First-principles data

Compound; Space group; Method; Remark; Volume per atom [Å3/atom]
La2RbNaO4; No. 187; MACE-MPA-0 (machine-learned potential); -; 19
Ir9MnV2; No. 123; DFT-r2SCAN; not the ground state; 14